First-principles data

compound  symmetry  case  functional  remark  result
amorphous Si$_{3}$N$_{4}$ with surface densities of 4.3 NH$_{2}$ and 4.3 NH per nm²  -  reaction RuCpEt(CO)2 → RuC9H10O2* (in which the surface's Si-N bond parts; RuCpEt(CO)2 = dicarbonyl(cyclopentadienyl)(ethyl)ruthenium) at a full inhibitor layer of acetylacetone (enol) (bound by Hacac + NH2* → C5H7O2* + NH3; 3.4 per nm²), less one molecule per cell,, 1.16 nm² slab cell, gas phase at 10 Pa  transition-state theory on ωB97M-V//r²SCAN+rVV10  not checked against measurements; its edge-sharing tetrahedra may be unusually reactive; one patch of a glass that a learned potential made; the product can fall back, so it assumes a further step that takes 1 s; the slab has a lower form; with estimated vibrations  log10 of the site-normalized net reaction rate in s⁻¹ at 150 °C, with competing channels neglected -24.1; log10 of the site-normalized net reaction rate in s⁻¹ at 250 °C, with competing channels neglected -22.5; log10 of the site-normalized net reaction rate in s⁻¹ at 350 °C, with competing channels neglected -21.3
bare GaAs(110)  -  Cl atom (bonded to Mo; one of 2 alike) of intact adsorbed MoO2Cl2, coverage 0.74 per nm²  r²SCAN on r²SCAN+rVV10 geometries  -  Bader charge on Cl in the ground state -0.54 e; range of initial-state Cl 2p3/2 core-level shifts among like atoms (max − min) 0.31 eV
F⁻ attack on Ge(OH)$_{3}$-OH with Ge–O bond breaking in aqueous medium  -  microsolvated by 3 extra waters, 1 mol/L etchant, associative route  ωB97M-V/SMD//B3LYP-D4  this method missed its lab check; in ωB97M-V/SMD it lies below a neighboring minimum, so is no barrier from that side  Gibbs free energy change from the isolated reactants to the second transition state (involving 2 H transfers) at 25 °C 65.6 kJ/mol
+2 charge state of the peroxide created when holes self-trap in amorphous In$_{2}$O$_{3}$  -  charge +2, as a peroxide ion, with O bonded to In at 2.18 Å, In at 2.31 Å, In at 2.44 Å, and O bonded to In at 2.25 Å, In at 2.26 Å, In at 2.51 Å  r²SCAN  a learned potential made the glass  bond distance R_O–O 1.513 Å; maximum harmonic wavenumber ν̃_max of the defect atoms, host held fixed 815 cm-1; mean q$_{Bader}$ of that O -0.74 e
neutral Ta atom interacting with a second neutral Ta atom in vacuum  -  b = 0 trajectory on the lowest electronic state found, as a function of relative translational energy  scalar-relativistic Hartree-Fock  not checked against measurements  closest-approach distance at 300 eV 0.973 Å; closest-approach distance at 1000 eV 0.751 Å; closest-approach distance at 3000 eV 0.573 Å
Ca$_{3}$Pd$_{2}$  R$\bar{3}$, rhombohedral  DFT-r2SCAN optimised crystal structure  HSE  -  ρλ along the a axis at constant λ 31.1 ×10⁻¹⁶ Ω m²; product of bulk resistivity and electron mean free path for current along c, with constant mean free path 24.6 ×10⁻¹⁶ Ω m²; product of bulk resistivity and electron mean free path ρ$_{0λ}$ (constant λ, conductivity averaged over directions) 28.6 ×10⁻¹⁶ Ω m²
stepped Mo(321) with one Mo atom at a depth of 0.7 Å replaced by Ag  -  -  r²SCAN+rVV10 on rescaled rev-vdW-DF2 geometries  the same calculation in rev-vdW-DF2 missed its lab check on pure metals  ΔE$_{sub}$ (Ag from Ag(s), Mo to Mo(s)) 0.56 eV; segregation energy ΔE$_{seg}$ referenced to a like site 4.0 Å beneath the surface (negative values favour this site) -1.42 eV
O vacancy near the interface of a SiO$_{2}$ layer on the polar faces of GaN  -  depth 5.8 Å in a-SiO$_{2}$ from interface 1 with the Ga face (0001) of GaN, site with 2 Si neighbours, E$_{F}$ = E$_{V}$(GaN), referenced to isolated O$_{2}$ molecules  HISS  one site in one model; not checked against measurements  ΔE$_{f}$, charge state 0 6.46 eV
pristine Ru(0001)  -  C atom (in C6H18HfN3; bonded to 3 H and N; C-N 1.45 Å; one of 5 alike) of the adsorbed product of the step Hf(NMe2)4 → Hf(NMe2)3* + NMe2*, adsorbed at an areal density of 0.99/nm²  RPBE ΔSCF on r²SCAN+rVV10 geometries  not checked against measurements; the product may have lower forms; the hole is probably overscreened in this small cell; a charge-transfer final state, so the main line may lie higher  C 1s core-electron binding energy shift (ΔCEBE) from C attached to 3 H and one N in an isolated Hf(NMe2)4 molecule after adding the work function of the surface without adsorbate 0.29 eV
isolated neutral K–Rb atom pair  -  lowest electronic state identified  scalar-relativistic r²SCAN  -  E$_{HOMO}$ at R = 3.25 Å -2.65 eV; E$_{HOMO}$ at R = 3.5 Å -2.60 eV
an O vacancy near the interface of amorphous HfO2 on amorphous InGaZn4O7  -  0.2 Å into the amorphous HfO2 from interface 1, at a site bonded to 2 Hf + 1 Zn  TASK  one site in one model; one charge is only metastable; the defect moves or rebonds away from this site; includes a wider rearrangement of the stack; not converged with the cell's size; a lower structure may be missing; the same calculation in HSE06 missed its lab check  E(+2/+1) − E$_{V}$, with E$_{V}$ of amorphous InGaZn$_{4}$O$_{7}$ 5.09 eV
amorphous Ga$_{2}$O$_{3}$ (a-Ga$_{2}$O$_{3}$)  -  O atom (bonded to 3 Ga at 1.81 to 1.90 Å) (the lower in coupling of 2 such), defect-free, melt-quenched sample 1  LAK on r²SCAN geometries  such values missed their lab check; a learned potential made the glass  oxygen-17 quadrupolar coupling C_Q 4.90 MHz